First-principles data

At the HSE06 on r2SCAN geometries level, Zn2SnO4 (P4122) doped to 3.1×10²¹ cm⁻³ with Ta on the Zn sublattice (12.5% of sites) (ordered neutral dopants, site CN = 6 (O neighbors), undoped-host lattice (r2SCAN), site sym. 1, w/o SOC) (remark: not checked against measurements) shows a centroid of the majority-spin Ta d resonance in the conduction band, measured from the valence band maximum of 6.46 eV, an E_min(Ta d, majority spin, CB) − E_VBM of 6.20 eV, a top of the spin-majority Ta d-derived band in the CB, measured from the VBM of 6.85 eV, a filling fraction of the majority-spin Ta d state in the conduction band of 0.0 % and a percentage of the majority-spin Ta d level in the conduction band residing on Ta of 50 %.